First-principles data

* tetragonal Au-Cu compound AuCu4(101) slab (space group I4/mmm, #139), 10.7 Å thin film: MS0 electronic density of states near the Fermi level (within about 0.2 eV) 0.313 states/eV per atom
* orthorhombic CoTeO3(001) slab (space group Pnma, #62), 10.5 Å thin film: DFT-r2SCAN (remark: not the ground state) VBM depth below vacuum 5.0 eV
* tetragonal Zr2Nb2CN (space group P4mm, #99), neutral carbon-on-nitrogen antisite defect (C_N), supercell size: 24 atoms: DFT-r2SCAN mean radial displacement of the defect's first coordination shell (positive outward) -0.021 Å, largest atomic shift in the host crystal 0.072 Å
* FeNiSnO4 (space group Imma), Cu substituting for Fe, 1 in 4: DFT-r2SCAN lattice parameter a 5.990 Å, lattice constant b 6.261 Å, lattice parameter c 8.525 Å, avg. dopant–NN distance (4 neighbors) 2.062 Å, per-atom volume change ΔV/V_0 -0.627 %